hydroxylated monoclinic ZrO2(-111), with 4.5 bridging OH per nm², Zr atom (in C5H5Zr; bonded to 5 C, and to 3 O of the surface) of the adsorbed product of the step O-H* + (O)2Zr(C5H5)(NMe2)* → (O)3Zr(C5H5)* + HNMe2 (earlier: ZrCp(NMe2)3 binds at O-H and loses NMe2 as HNMe2, then the grafted group loses NMe2 as HNMe2 to another O-H), coverage 0.75 per nm²
functional: HSE06 ΔSCF on r2SCAN+rVV10 geometries
remark: not checked against measurements; the product may have lower forms; less sure for a transition metal in a compound
Zr 3d5/2 core-level shift (CLS) vs. gas-phase CpZr(NMe2)3 Zr bonded to 3 N and 5 C: 0.45 eV